{"formula": "La2Au3InGa4", "sg": "P-4m2", "xc": "r2SCAN meta-GGA", "average interband ε₂ between 800 and 2500 nm": 26}
{"formula": "Ba2Rh2Sb", "sg": "C2/c", "xc": "r2SCAN+rVV10", "average interband ε₂ between 800 and 2500 nm": 27}
{"formula": "Zr5Si2Sb", "sg": "I4/mcm", "xc": "r2SCAN meta-GGA", "average interband ε₂ between 800 and 2500 nm": 32}
{"formula": "HfRuC", "sg": "P-62m", "xc": "r2SCAN meta-GGA", "average interband ε₂ between 800 and 2500 nm": 14}